Compound  Space group  System  Theory  Remark  Result
bare Si(100) in the p(2×2) buckled-dimer reconstruction  -  Ti atom (in Br3Ti; bonded to 3 Br, and to 4 Si of the surface) of reacted TiBr4 (split into Br3Ti (on Si) and Br (on Si)), surface coverage 0.85 nm⁻²  r2SCAN on r2SCAN+rVV10 geometries  other products may be lower  Bader charge of Ti (ground state) 1.57 e
conversion of the ring species cyclo[C(CH2CH3)CH2CH2CH2CH2]* to cyclo[C(CH2CH3)CH2CH2CH2CH]* with release of H* onto Mo(110)  -  -  harmonic transition-state theory on optB88-vdW//rev-vdW-DF2  the same calculation in rev-vdW-DF2 missed its lab check on barriers  log10 of the forward rate constant in s⁻¹ (200 °C) 12.1; log10 of the forward rate constant in s⁻¹ (300 °C) 12.3; log10 of the forward rate constant in s⁻¹ (400 °C) 12.4; log10 of the backward rate constant in s⁻¹ (300 °C, per site at unit coverages) 4.6
Ru(0001)-(1×1)-H with H in all fcc hollows  -  S atom (in CHOS; bonded to C, and to 3 Ru of the surface) of reacted COS (turned into CHOS (with H from the slab, on Ru)), surface coverage 0.99 nm⁻²  r2SCAN on r2SCAN+rVV10 geometries  other products may be lower  Bader charge of S (ground state) -0.27 e; Bader charge of S (with the core hole, counting its charge) -0.27 e; adsorbate's gain of Bader electrons with the core hole (which overstates the charge transfer) 0.84
SiO2  P3121  cleavage on the (0001) plane, α-quartz structure, cut between atomic planes 0.54 Å apart, with O outermost on both sides  r²SCAN  -  rigid separation energy (at a rigid opening of 1.05 Å) 4.731 J/m²; rigid separation energy (at a rigid opening of 1.4 Å) 5.788 J/m²; rigid separation energy (at a rigid opening of 1.9 Å) 6.546 J/m²; rigid separation energy (at a rigid opening of 2.6 Å) 6.898 J/m²; rigid separation energy (at a rigid opening of 3.6 Å) 7.017 J/m²; rigid separation energy (rigidly separated, far apart) 7.045 J/m²
amorphous In-Zn oxide (In:Zn = 1:1)  -  Zn atom (bonded to 4 O at 1.95 to 2.01 Å), defect-free, quenched sample 4  r2SCAN with semicore states  such values missed their lab check; a learned potential made the glass  quadrupole coupling C_Q of ⁶⁷Zn 26.3 MHz
orthorhombic HfO2(100) slab supported on non-crystalline SiO2  -  O atom (bonded to 1 Si at 1.64 Å and 2 Hf at 2.16 to 2.17 Å; 0.1 Å into the amorphous SiO2 from the interface) in a stack  PBEsol ΔSCF on HSE06 geometries  atoms' shifts narrowly missed their lab check; one small model of the interface; includes this model's interface dipole  core-level O 1s binding-energy shift (relative to the mean line inside the orthorhombic HfO2) 0.46 eV; initial-state part of the O 1s shift (relative to the mean line inside the orthorhombic HfO2) -0.21 eV; final-state (screening) part of the O 1s shift (relative to the mean line inside the orthorhombic HfO2) 0.67 eV
Al2SiO5/GaN(0001) stack  -  O atom (bonded to 1 Si at 1.59 Å and 1 Al at 1.74 Å with an angle of 117°; 5.3 Å into the amorphous Al2SiO5 from the interface at the N face (000-1) of GaN) in a stack  r2SCAN ΔSCF on HSE06 geometries  atoms' shifts narrowly missed their lab check; one small model of the interface  core-level O 1s binding-energy shift (relative to the mean line inside the amorphous Al2SiO5) -0.94 eV
YMgGa  P-62m  r2SCAN-relaxed structure  GGA-PBEsol  -  product ρλ of resistivity and mean free path (constant mean free path, along a) 143 ×10⁻¹⁶ Ω m²; product ρλ of resistivity and mean free path (constant mean free path, along c) 55.2 ×10⁻¹⁶ Ω m²; product ρλ of resistivity and mean free path (constant mean free path, from the conductivity's mean over directions) 93.3 ×10⁻¹⁶ Ω m²
tetragonal HfO2:Y,Ta (P42/nmc, 3.12% Y and 3.12% Ta relative to all cations)  -  0 GPa, Hf30YTaO64 quasirandom supercell, single configuration  r2SCAN+rVV10  this method missed its lab check; the cell is held, and may deform if free  mean static permittivity (at fixed strain) 78.4; lowest principal static permittivity (at fixed strain) 17.9; middle principal static permittivity (at fixed strain) 97.6; highest principal static permittivity (at fixed strain) 119.6
Mg and Ta co-doped wurtzite AlN (16.7% and 8.33% of cation sites, respectively)  -  0 GPa, Al36Mg8Ta4N48 quasirandom supercell, single configuration  HSE06  the same calculation in r2SCAN+rVV10 missed its lab check  optical permittivity perpendicular to c 4.43; optical permittivity along c 4.66
fcc Cu(111) / L12 Al3Li(111) junction  -  stacking from bottom to top, 19:4 coincidence cell, strain ≤ 1.3%, close-packed rows rotated by 23° from one crystal to the next  r2SCAN + Landauer transport  this method missed its lab check on sharp joins of pure metals; an idealized interface; a layer is distorted or partly rebuilt  specific resistance 0.475 fΩ m²; mean electron reflection probability (incident from the lower Cu) 38.0 %; mean electron reflection probability (incident from the upper Al3Li) 27.0 %; Landauer conductance per area 0.6842 ×10¹⁵ S/m²
zinc-blende Si0.5Ge0.5  -  yttrium atom occupying a silicon lattice site, ordered alloy, lowest-energy configuration for each charge state  HSE06  not checked against measurements  relaxation volume (charge 0) 16.5 Å³; slope of the formation energy with tensile biaxial strain in the (001) plane (charge 0) -114 meV/%; slope of the formation energy with tensile strain under uniaxial stress along [110] (charge 0, minimum over orientations) -57 meV/%; slope of the formation energy with tensile strain under uniaxial stress along [110] (charge 0, maximum over orientations) -52 meV/%